W(110) surface with a 1/2 ML (2×1) oxygen overlayer in threefold sites, surface W atom (bonded to 2 O and 10 W, and to N of the adsorbate; 1.1 Å below the adsorbate-free surface's top heavy atom) beside the adsorbed product of the step N2H4 → NHNH2* + H* (N2H4 dissociates at a bond to H), coverage 0.88 per nm²
functional: r²SCAN ΔSCF on r²SCAN+rVV10 geometries
remark: its lab check passed, but had no case like this; the product may have lower forms
BE(W 4f7/2) relative to the Fermi edge with single-line experimental calibration: 31.84 eV
W 4f7/2 binding energy shift relative to the substrate peak: 0.44 eV
W 4f7/2 CLS in the initial-state approximation, relative to the substrate peak: 0.53 eV
ΔBE_final(W 4f7/2) vs. substrate peak: -0.09 eV